amorphous Ga-Zn-O with Ga:Zn = 5:1, O atom (bonded to 3 Ga at 1.84 to 1.96 Å), pristine structure from quench run 1 by LAK on r2SCAN geometries (remark: such values missed their lab check; a learned potential made the glass) => C_Q (e²qQ/h) of ¹⁷O 5.35 MHz